Computed values

1. fluorite CaF2(111) grown on cubic GaP(111)B, coincidence cell 2: r2SCAN+rVV10 work of separation per unit area 0.530 J m⁻², d_min (film–substrate) 1.91 Å, interface dipole Δ -0.674 eV
2. hexagonal LaSeF(10-10) grown on rock-salt LiF(100): r2SCAN+rVV10 work of separation per unit area 0.282 J m⁻², d_min (film–substrate) 1.92 Å, interface dipole Δ 0.760 eV
3. Fm-3m Ir(111) on Fm-3m CaO(100): r2SCAN+rVV10 (remark: this method failed a lab check: work of separation) work of separation per unit area 1.10 J m⁻²
4. hexagonal Si3N4(11-20) grown on zinc-blende ZnTe(110): r2SCAN+rVV10 work of separation per unit area 1.17 J m⁻², d_min (film–substrate) 1.94 Å, interface dipole Δ 1.89 eV